DFT results

[DFT-r2SCAN] amorphous InGaZnO4 of low density (4.75 g/cm³), O atom (bonded to 2 In and 1 Zn; 3.20 Å from the defect) at an O vacancy holding one H (charge -1; as H on metal; the missing O was bonded to 2 In and 1 Ga; nearest metals Ga at 1.9 Å, In at 2.0 Å, In at 3.1 Å, Zn at 3.1 Å and In at 3.8 Å) (remark: such values missed their lab check; a learned potential made the glass; it may ionize in a larger cell; metals trap two of the electrons, and in HSE06 such forms are almost never as stable as charge +1; the sign means little, as η is near 1): quadrupole coupling C_Q of ¹⁷O = 3.61 MHz, field-gradient asymmetry η = 0.90